Calculated properties

Task: estimate the r2SCAN result for Y6ScSe8 [Fm-3m].
Answer: superconducting temperature at other mu star (0.10) 0.81 K and superconducting temperature at other mu star (0.16) 0.14 K

Q: What does PBEsol with spin–orbit coupling give for cubic GaNiSn [F-43m]?
A: The superconducting temperature at other mu star (0.10) is 0.19 K and the superconducting temperature at other mu star (0.16) is 0.00 K.

Task: estimate the r2SCAN result for orthorhombic Ba<sub>3</sub>GaGe<sub>3</sub> [Imm2].
Answer: superconducting temperature at other mu star (0.10) 2.9 K and superconducting temperature at other mu star (0.16) 1.5 K

Task: estimate the r2SCAN result for cubic Ge<sub>6</sub>Rh<sub>7</sub>Sc<sub>4</sub> [Im-3m].
Answer: superconducting temperature at other mu star (0.10) 0.13 K and superconducting temperature at other mu star (0.16) 0.00 K

Task: estimate the r2SCAN result for orthorhombic GeOTi<sub>3</sub> [Cmcm].
Answer: superconducting temperature at other mu star (0.10) 2.0 K and superconducting temperature at other mu star (0.16) 0.41 K

Task: estimate the r2SCAN result for La3Pd4Ge4 [Immm].
Answer: superconducting temperature at other mu star (0.10) 5.5 K and superconducting temperature at other mu star (0.16) 3.3 K

Task: estimate the PBEsol with spin–orbit coupling result for FeB-type thorium monosilicide.
Answer: superconducting temperature at other mu star (0.10) 1.0 K and superconducting temperature at other mu star (0.16) 0.20 K

Task: estimate the r2SCAN result for YPtSn [P-62m].
Answer: superconducting temperature at other mu star (0.10) 0.00 K and superconducting temperature at other mu star (0.16) 0.00 K

Q: What does r2SCAN give for orthorhombic AgLaPd [Pnma]?
A: The superconducting temperature at other mu star (0.10) is 0.00 K and the superconducting temperature at other mu star (0.16) is 0.00 K.

Task: estimate the PBEsol with spin–orbit coupling result for monoclinic Bi<sub>2</sub>Ni [C2/m].
Answer: superconducting temperature at other mu star (0.10) 1.1 K and superconducting temperature at other mu star (0.16) 0.32 K

Task: estimate the PBEsol with spin–orbit coupling result for hexagonal Au<sub>2</sub>Ga<sub>2</sub>In [P6<sub>3</sub>/mmc].
Answer: superconducting temperature at other mu star (0.10) 0.77 K and superconducting temperature at other mu star (0.16) 0.18 K

Q: What does r2SCAN give for La3Pt2CuIn3 [P-62m]?
A: The superconducting temperature at other mu star (0.10) is 0.46 K and the superconducting temperature at other mu star (0.16) is 0.00 K.

Q: What does r2SCAN give for orthorhombic AlPd<sub>2</sub>Sr<sub>2</sub> [Fdd2]?
A: The superconducting temperature at other mu star (0.10) is 0.72 K and the superconducting temperature at other mu star (0.16) is 0.13 K.

Q: What does r2SCAN give for hexagonal CaGa<sub>2</sub>Si<sub>2</sub>Sr [P6<sub>3</sub>/mmc]?
A: The superconducting temperature at other mu star (0.10) is 9.3 K and the superconducting temperature at other mu star (0.16) is 6.6 K.

Q: What does r2SCAN give for tetragonal BaGaInMg<sub>2</sub> [I4mm]?
A: The superconducting temperature at other mu star (0.10) is 0.13 K and the superconducting temperature at other mu star (0.16) is 0.00 K.

Task: estimate the r2SCAN result for Hf2Ge [I4/mcm].
Answer: superconducting temperature at other mu star (0.10) 0.11 K and superconducting temperature at other mu star (0.16) 0.00 K

Q: What does r2SCAN give for tetragonal In<sub>5</sub>RhZr [P4/mmm]?
A: The superconducting temperature at other mu star (0.10) is 0.80 K and the superconducting temperature at other mu star (0.16) is 0.15 K.

Task: estimate the r2SCAN result for Ru2Si [Pnma].
Answer: superconducting temperature at other mu star (0.10) 1.6 K and superconducting temperature at other mu star (0.16) 0.36 K

Q: What does PBEsol with spin–orbit coupling give for cubic PtSSb [P2<sub>1</sub>3]?
A: The superconducting temperature at other mu star (0.10) is 3.4 K and the superconducting temperature at other mu star (0.16) is 1.4 K.

Task: estimate the r2SCAN result for rhombohedral AsCuGeTe [R3m].
Answer: superconducting temperature at other mu star (0.10) 0.00 K and superconducting temperature at other mu star (0.16) 0.00 K

Task: estimate the PBEsol with spin–orbit coupling result for hexagonal GeOsSc [P-62m].
Answer: superconducting temperature at other mu star (0.10) 0.44 K and superconducting temperature at other mu star (0.16) 0.00 K

Task: estimate the r2SCAN result for trigonal CNb<sub>2</sub>STe [P3m1].
Answer: superconducting temperature at other mu star (0.10) 2.1 K and superconducting temperature at other mu star (0.16) 0.56 K

Task: estimate the PBEsol with spin–orbit coupling result for ScPt5Si [P4/mmm].
Answer: superconducting temperature at other mu star (0.10) 0.00 K and superconducting temperature at other mu star (0.16) 0.00 K

Task: estimate the PBEsol with spin–orbit coupling result for tetragonal Au<sub>2</sub>Sc [I4/mmm].
Answer: superconducting temperature at other mu star (0.10) 0.00 K and superconducting temperature at other mu star (0.16) 0.00 K

Task: estimate the PBEsol result for Ti15Si9C [P63mc].
Answer: superconducting temperature at other mu star (0.10) 0.53 K and superconducting temperature at other mu star (0.16) 0.00 K

Q: What does r2SCAN give for rhombohedral B<sub>2</sub>Ca<sub>3</sub>Ni<sub>6</sub>Pd [R-3m]?
A: The superconducting temperature at other mu star (0.10) is 0.00 K and the superconducting temperature at other mu star (0.16) is 0.00 K.

Task: estimate the r2SCAN result for tetragonal BaPdSi<sub>3</sub> [I4mm].
Answer: superconducting temperature at other mu star (0.10) 4.6 K and superconducting temperature at other mu star (0.16) 1.9 K

Q: What does PBEsol with spin–orbit coupling give for tetragonal BaNiSn<sub>3</sub> [I4mm]?
A: The superconducting temperature at other mu star (0.10) is 0.00 K and the superconducting temperature at other mu star (0.16) is 0.00 K.

Task: estimate the r2SCAN result for ScCuSi [Pnma].
Answer: superconducting temperature at other mu star (0.10) 0.00 K and superconducting temperature at other mu star (0.16) 0.00 K

Q: What does r2SCAN give for ScRh2Al [Fm-3m]?
A: The superconducting temperature at other mu star (0.10) is 0.00 K and the superconducting temperature at other mu star (0.16) is 0.00 K.

Q: What does r2SCAN give for orthorhombic Ga<sub>2</sub>Lu [Imma]?
A: The superconducting temperature at other mu star (0.10) is 0.93 K and the superconducting temperature at other mu star (0.16) is 0.18 K.

Q: What does r2SCAN give for hexagonal Ca<sub>2</sub>Ge<sub>3</sub>Pd [P6/mmm]?
A: The superconducting temperature at other mu star (0.10) is 0.00 K and the superconducting temperature at other mu star (0.16) is 0.00 K.